Computed values

wurtzite AlN [P63mc], Ca on Al's site next to Ga on Al's site, charge +1, spin 1, about C1 symmetry, nucleus: Al with 4 N at 1.86 to 1.91 Å, 5.27 Å from the atom with the most spin by HSE06 (remark: the isotropic part lacks core polarization) => principal ²⁷Al hyperfine value (smallest in size) -11.7 MHz, principal ²⁷Al hyperfine value (middle in size) -13.1 MHz, principal ²⁷Al hyperfine value (largest in size) -13.3 MHz